{"compound": "Sb55P15Te23S7 glass (at.%)", "method": "r2SCAN with HSE06's shift", "remark": "a learned potential made the glass", "refractive index at 1550 nm": 5.642}
{"compound": "amorphous Si25Te40Se35", "method": "r2SCAN with HSE06's shift", "remark": "a learned potential made the glass", "refractive index at 1550 nm": 2.616}
{"compound": "Se50Ge25Te25 glass", "method": "r2SCAN with HSE06's shift", "remark": "a learned potential made the glass", "refractive index at 1550 nm": 2.930}
{"compound": "(TiO2)0.413(HfO2)0.328(ZrO2)0.201(Nb2O5)0.058 glass", "method": "r2SCAN", "remark": "a learned potential made the glass", "low-frequency dielectric constant": 22.2}
{"compound": "As40P15S45 glass (at.%)", "method": "r2SCAN", "remark": "a learned potential made the glass", "low-frequency dielectric constant": 10.5}
{"compound": "Si0.67Al0.33O1.33N0.33 glass", "method": "r2SCAN+rVV10", "remark": "a learned potential made the glass", "mass density (ρ) [g/cm3]": 2.645, "tensile modulus [GPa]": 114, "average cation coordination": 4.09, "avg. bond length [Å]": 1.708, "formation energy per atom (E_form) [eV atom⁻¹]": -2.57}
{"compound": "W50B40N10 glass", "method": "r2SCAN", "remark": "a learned potential made the glass", "mass density (ρ) [g/cm3]": 14.22, "formation energy per atom (E_form) [eV atom⁻¹]": 0.0335}
{"compound": "(SiO2)0.758(Bi2O3)0.242 glass", "method": "r2SCAN with HSE06's shift", "remark": "a learned potential made the glass", "calculated Tauc gap [eV]": 4.35, "refractive index at 633 nm": 1.846}